DFT-PBEsol predicts that GaAlN2 (R3m) (R3m order with 12% unlike pairs) has a total energy minus that of the R3m configuration in which 38% of pairs are unlike of 0.892 meV atom⁻¹.